Computed values

Li3YIn4 in Im-3m was studied in r2SCAN+rVV10, where its width of the hyperbolic range of photon energy equals 0.00 eV, its chroma C* equals 5, its lightness L* equals 88, its redness a* equals -3, its yellowness b* equals 3 and its least plasma energy over polarisations equals 4.01 eV.
orthorhombic Ti<sub>2</sub>TaSn in Cmcm was studied in DFT (r2SCAN), where its width of the hyperbolic range of photon energy equals 0.00 eV, its chroma C* equals 4, its lightness L* equals 76, its redness a* equals 0.00, its yellowness b* equals 4 and its least plasma energy over polarisations equals 2.79 eV.
rhombohedral SrLa<sub>3</sub>Te<sub>4</sub> in R-3m was studied in r2SCAN+rVV10, where its width of the hyperbolic range of photon energy equals 0.09 eV, its chroma C* equals 13, its lightness L* equals 45, its redness a* equals 13, its yellowness b* equals 0.0 and its least plasma energy over polarisations equals 2.23 eV.
Within DFT (r2SCAN), tetragonal PrNdTe in I4/mmm is found to have a width of the hyperbolic range of photon energy of 0.00 eV, a chroma C* of 12, a lightness L* of 78, a redness a* of -1, a yellowness b* of 12 and a least plasma energy over polarisations of 2.37 eV.
tetragonal Sc<sub>4</sub>GeS<sub>3</sub> in I4/mmm was studied in DFT (r2SCAN), where its width of the hyperbolic range of photon energy equals 0.00 eV, its chroma C* equals 3, its lightness L* equals 65, its redness a* equals -3, its yellowness b* equals 1 and its least plasma energy over polarisations equals 4.33 eV.
tetragonal SrNb<sub>4</sub>O<sub>6</sub> in P4/mmm was studied in DFT (r2SCAN), where its width of the hyperbolic range of photon energy equals 0.10 eV, its chroma C* equals 11, its lightness L* equals 71, its redness a* equals -3, its yellowness b* equals 11 and its least plasma energy over polarisations equals 0.62 eV.
Within DFT (r2SCAN), orthorhombic Mn<sub>5</sub>GeSi<sub>2</sub> in Amm2 is found to have a width of the hyperbolic range of photon energy of 0.00 eV, a chroma C* of 4, a lightness L* of 77, a redness a* of 1, a yellowness b* of 4 and a least plasma energy over polarisations of 2.78 eV.
Within r2SCAN+rVV10, hexagonal Th<sub>5</sub>Sn<sub>4</sub> in P6<sub>3</sub>/mcm is found to have a width of the hyperbolic range of photon energy of 0.00 eV, a chroma C* of 3, a lightness L* of 80, a redness a* of -2, a yellowness b* of 2 and a least plasma energy over polarisations of 1.99 eV.